Computed values

With HSE06, we obtain for In₂Ag₄BiSb [Amm2, No. 38] a density of states within about 0.4 eV of the Fermi level of 0.296 states/eV per atom.

With HSE12s, we obtain for LaYNi₂Ge₄ [C2, No. 5] a density of states within about 0.4 eV of the Fermi level of 0.330 states/eV per atom.

With r²SCAN+SOC, we obtain for a neutral La monovacancy (V_La) (next to 3 As, 1 S and 2 Te) in ordered La₂AsTe₀.₅S₀.₅ [Imma, No. 74] (32 atoms/cell) a density of states within about 0.4 eV of the Fermi level of 0.321 states/eV per atom.

Calculations on P substituting for O (next to 1 V) in alpha-Sr2VO4 [I4/mmm] (1 in 20) with HSE06 yield a density of states within about 0.4 eV of the Fermi level of 0.000 states/eV per atom, a net spin moment of the cell of 4 μB and a largest spin moment on one atom of 0.829 μB.

With r²SCAN, we obtain for Ge substituting for In (14-fold site) in ZrTiPd2Cu2In2 [P-4m2] (1 in 8) a density of states within about 0.4 eV of the Fermi level of 0.391 states/eV per atom.

With PBEsol, we obtain for a neutral W vacancy (next to 2 Se, 4 Te and 2 W) in a sheet of W2SeTe3 (36-atom cell) a density of states within about 0.4 eV of the Fermi level of 0.260 states/eV per atom.

With vdW-DF2, we obtain for ordered NbSnS₃.₅Se₀.₅ [P3m1, No. 156] a density of states within about 0.4 eV of the Fermi level of 0.355 states/eV per atom.

With PBEsol, we obtain for Ga at the Zn position (Ga_Zn) (site 1 of 3) in Sr₂Ag₃Zn₄Sn [C222, No. 21] (1 in every 12 substituted) a density of states within about 0.4 eV of the Fermi level of 0.446 states/eV per atom.

Calculations on a neutral N monovacancy (V_N) (next to 4 Hf and 2 Sc) in ScHf₃N₂ [P3̄m1, No. 164] (36 atoms/cell) with PBEsol yield a density of states within about 0.4 eV of the Fermi level of 0.705 states/eV per atom.

With MS0, we obtain for Al substituting for Ga (12-fold site) in YCu4Ga6 [P-6m2] (1 in 18) a density of states within about 0.4 eV of the Fermi level of 0.306 states/eV per atom.

Calculations on Br at the Te position (Br_Te) in TiTe (titanium monotelluride) [Pnma, No. 62] (1 in every 16 substituted) with PBEsol yield a density of states within about 0.4 eV of the Fermi level of 0.721 states/eV per atom.

Calculations on L12 AuCu3 [Pm-3m] with vdW-DF3-opt1 yield a density of states within about 0.4 eV of the Fermi level of 0.292 states/eV per atom.